DFT results

| compound | space group | case | functional | result |
|---|---|---|---|---|
| Mo2Si | P-3m1, no. 164 | - | r²SCAN | ρλ figure of merit for basal-plane transport 9.196 10⁻¹⁶ Ω m²; out-of-plane (c-axis) ρλ product 5.845 10⁻¹⁶ Ω m² |
| niobium gallium carbide (Nb2GaC) | R3m, no. 160 | - | PBEsol | ρλ figure of merit for basal-plane transport 9.849 10⁻¹⁶ Ω m²; out-of-plane (c-axis) ρλ product 41.52 10⁻¹⁶ Ω m² |
| CaPd2Sb | R-3m, no. 166 | fixed SrPd2Sb cell | PBEsol | ρλ figure of merit for basal-plane transport 11.29 10⁻¹⁶ Ω m²; out-of-plane (c-axis) ρλ product 55.56 10⁻¹⁶ Ω m² |
| HfW3 | P4/mmm, no. 123 | fixed HfNb3 cell | r²SCAN | ρλ figure of merit for basal-plane transport 7.019 10⁻¹⁶ Ω m²; out-of-plane (c-axis) ρλ product 7.335 10⁻¹⁶ Ω m² |
| MgTiCu2Ga2 | P-3m1, no. 164 | - | PBEsol | ρλ figure of merit for basal-plane transport 14.12 10⁻¹⁶ Ω m²; out-of-plane (c-axis) ρλ product 13.28 10⁻¹⁶ Ω m²; Poisson's ratio (Voigt–Reuss–Hill average) 0.246; speed of sound (longitudinal, polycrystalline) 5.243 km/s; S-wave velocity of the polycrystalline material 3.041 km/s; Θ_D (elastic) 408.7 K |
| Ca2Sn2SiP | P4mm, no. 99 | - | PBEsol | ρλ figure of merit for basal-plane transport 19.39 10⁻¹⁶ Ω m²; out-of-plane (c-axis) ρλ product 41.35 10⁻¹⁶ Ω m²; Poisson's ratio (Voigt–Reuss–Hill average) 0.265; speed of sound (longitudinal, polycrystalline) 4.305 km/s; S-wave velocity of the polycrystalline material 2.433 km/s; Θ_D (elastic) 273.4 K |
| ZnY2Sc | P4/mmm, no. 123 | - | r²SCAN | ρλ figure of merit for basal-plane transport 15.51 10⁻¹⁶ Ω m²; out-of-plane (c-axis) ρλ product 19.31 10⁻¹⁶ Ω m² |
| BaSrPdSi | R3m, no. 160 | - | PBEsol | ρλ figure of merit for basal-plane transport 25.76 10⁻¹⁶ Ω m²; out-of-plane (c-axis) ρλ product 103.3 10⁻¹⁶ Ω m²; Poisson's ratio (Voigt–Reuss–Hill average) 0.326 |
| AuMgCu2 | P4/mmm, no. 123 | - | r²SCAN | ρλ figure of merit for basal-plane transport 8.098 10⁻¹⁶ Ω m²; out-of-plane (c-axis) ρλ product 7.280 10⁻¹⁶ Ω m² |
| ordered Ti0.25Zr0.75 | Pm-3m, no. 221 | - | r²SCAN | ρλ figure of merit for basal-plane transport 6.394 10⁻¹⁶ Ω m²; out-of-plane (c-axis) ρλ product 6.420 10⁻¹⁶ Ω m² |
| BaSrCu2 | P4/mmm | - | r²SCAN | ρλ figure of merit for basal-plane transport 12.72 10⁻¹⁶ Ω m²; out-of-plane (c-axis) ρλ product 14.69 10⁻¹⁶ Ω m² |
| YPt2Pd | P4/mmm, no. 123 | - | r²SCAN | ρλ figure of merit for basal-plane transport 11.01 10⁻¹⁶ Ω m²; out-of-plane (c-axis) ρλ product 13.62 10⁻¹⁶ Ω m² |
| LaYGa2Al2 | P-3m1 | - | PBEsol | ρλ figure of merit for basal-plane transport 14.76 10⁻¹⁶ Ω m²; out-of-plane (c-axis) ρλ product 26.38 10⁻¹⁶ Ω m²; Poisson's ratio (Voigt–Reuss–Hill average) 0.212; speed of sound (longitudinal, polycrystalline) 5.120 km/s; S-wave velocity of the polycrystalline material 3.095 km/s; Θ_D (elastic) 362.4 K |
| Ba2CuAu | R3m, no. 160 | fixed Ba2CuZn cell | r²SCAN | ρλ figure of merit for basal-plane transport 41.09 10⁻¹⁶ Ω m²; out-of-plane (c-axis) ρλ product 35.29 10⁻¹⁶ Ω m² |
| HfRhCuZn | I-4m2, no. 119 | - | r²SCAN | ρλ figure of merit for basal-plane transport 28.11 10⁻¹⁶ Ω m²; out-of-plane (c-axis) ρλ product 83.21 10⁻¹⁶ Ω m² |
| ZnAg | R-3m, no. 166 | - | LDA | ρλ figure of merit for basal-plane transport 8.743 10⁻¹⁶ Ω m²; out-of-plane (c-axis) ρλ product 8.264 10⁻¹⁶ Ω m² |
| Ti2WAl3 | R-3m, no. 166 | - | PBEsol | ρλ figure of merit for basal-plane transport 17.61 10⁻¹⁶ Ω m²; out-of-plane (c-axis) ρλ product 9.180 10⁻¹⁶ Ω m²; Poisson's ratio (Voigt–Reuss–Hill average) 0.225; speed of sound (longitudinal, polycrystalline) 6.638 km/s; S-wave velocity of the polycrystalline material 3.956 km/s; Θ_D (elastic) 517.4 K |
| ScTiNi2 | P4/mmm, no. 123 | - | PBEsol | ρλ figure of merit for basal-plane transport 6.728 10⁻¹⁶ Ω m²; out-of-plane (c-axis) ρλ product 10.03 10⁻¹⁶ Ω m² |
| SrLaZn2Ga2 | P-3m1, no. 164 | - | PBEsol | ρλ figure of merit for basal-plane transport 19.78 10⁻¹⁶ Ω m²; out-of-plane (c-axis) ρλ product 23.97 10⁻¹⁶ Ω m²; Poisson's ratio (Voigt–Reuss–Hill average) 0.226; speed of sound (longitudinal, polycrystalline) 4.002 km/s; S-wave velocity of the polycrystalline material 2.381 km/s; Θ_D (elastic) 275.0 K |
| BaZnAl3 | I-4m2, no. 119 | - | PBEsol | ρλ figure of merit for basal-plane transport 16.60 10⁻¹⁶ Ω m²; out-of-plane (c-axis) ρλ product 19.52 10⁻¹⁶ Ω m²; Poisson's ratio (Voigt–Reuss–Hill average) 0.242; speed of sound (longitudinal, polycrystalline) 4.892 km/s; S-wave velocity of the polycrystalline material 2.853 km/s; Θ_D (elastic) 334.3 K |
| tungsten(IV) oxide (WO2) | Fm-3m, no. 225 | +1% (001) biaxial strain, out-of-plane dimension fixed | r²SCAN | ρλ figure of merit for basal-plane transport 5.679 10⁻¹⁶ Ω m²; out-of-plane (c-axis) ρλ product 5.184 10⁻¹⁶ Ω m²; energy relative to the unstrained structure 4.083 meV atom⁻¹; average of the two in-plane principal stresses (tension taken as positive) 6.296 GPa |
| Au2PdIn | I-4m2, no. 119 | - | PBEsol | ρλ figure of merit for basal-plane transport 10.30 10⁻¹⁶ Ω m²; out-of-plane (c-axis) ρλ product 8.005 10⁻¹⁶ Ω m²; Poisson's ratio (Voigt–Reuss–Hill average) 0.416; speed of sound (longitudinal, polycrystalline) 3.579 km/s; S-wave velocity of the polycrystalline material 1.358 km/s; Θ_D (elastic) 178.2 K |
| AlB | R-3m, no. 166 | - | LDA | ρλ figure of merit for basal-plane transport 7.254 10⁻¹⁶ Ω m²; out-of-plane (c-axis) ρλ product 8.446 10⁻¹⁶ Ω m² |
| barium metal (Ba) | Im-3m, no. 229 | +3% (001) biaxial strain | r²SCAN | ρλ figure of merit for basal-plane transport 26.60 10⁻¹⁶ Ω m²; out-of-plane (c-axis) ρλ product 29.30 10⁻¹⁶ Ω m²; energy relative to the unstrained structure 4.658 meV atom⁻¹; average of the two in-plane principal stresses (tension taken as positive) 0.371 GPa |